Calculated properties

crystal; case; functional; remark; result
Si-terminated Ge(001)-(2×1), clean apart from the reaction site, with Si as the top atomic layer; reaction Cl* + H* → HCl(g) (recombinative desorption) at neighbouring atoms of two dimers in one row (Si-Cl and Si-H), 2.56 nm² slab cell; RPBE//r2SCAN+rVV10; "not checked against measurements; a state with two lone dangling bonds may have a lower, spin-polarized form"; "reaction energy (to the separated products) 1.99 eV; reaction energy (to the adsorbed products, before desorption) 1.95 eV; desorption energy of the gaseous product 0.04 eV"
CH2CC(ads) → CHCC(ads) + H(ads) on the Ru(10-15) surface; -; r2SCAN+rVV10//rev-vdW-DF2; not checked against measurements; reaction energy (each species adsorbed separately) 0.10 eV
on Ir(211), the step SiHOC(CH3)(CHC(CH3)(O))(a) → acac(a) + SiH(a); acac: acetylacetonate; rev-vdW-DF2; not checked against measurements; reaction energy (each species adsorbed separately) -0.57 eV
Si(111), with one H on each top Si atom; etch step (*Si)GeH2Cl → *SiH + GeHCl(g) (GeHCl leaving), 1.15 nm² cell; r2SCAN+rVV10; this method missed its lab check on desorption; reaction energy (to the separated products) 1.68 eV
CH3C(CH)O(ads) → CH3C(C)O(ads) + H(ads) on the Mo(321) surface; -; rev-vdW-DF2; not checked against measurements; reaction energy (each species adsorbed separately) -0.74 eV
the reaction Al(CH3)F* → AlF* + CH3* on Al-terminated Al3Ta(110); -; rev-vdW-DF2; this method puts whole depositions too far uphill; reaction energy (each species adsorbed separately) 0.83 eV
clean Rh(111); reaction ZnEt2 → ZnEt* + Et* (dissociative adsorption), 0.99 nm² slab cell; rev-vdW-DF2//r2SCAN+rVV10; "not checked against measurements; its electronic state is in doubt; r2SCAN+rVV10's magnetism here may be an artefact"; "reaction energy (from the separated reactants to the product) -2.12 eV; reaction energy (from the separated reactants to the product, at the best site found) -2.27 eV"
reaction CN* → C* + N* on Si-terminated C49-TiSi2(021) (axes a < c < b); -; r2SCAN+rVV10//rev-vdW-DF2; not checked against measurements; reaction energy (each species adsorbed separately) -1.43 eV